Calculated properties

When Li2PbPuBr8 (P-1, triclinic) is calculated with hybrid DFT (HSE06), the computed VBM–CBM gap is 1.44 eV.

When Pb2InNpBr8 (P2/m, monoclinic) is calculated with r2SCAN+U, the energy above the hull (EAH) is 46 meV/atom and the crystal density is 5.10 g cm⁻³.

We ran DFT (r2SCAN) on LaZr3 (P4/mmm, tetragonal) and found that its ε2 at 3 eV excluding the intraband (Drude) term is 12 and its ε2 at 5 eV excluding the intraband (Drude) term is 6.0.

When Ca3Au7Si4 (Imm2, orthorhombic) is calculated with DFT (r2SCAN), the ρλ product along the least favorable axis is 41.0 ×10⁻¹⁶ Ω m².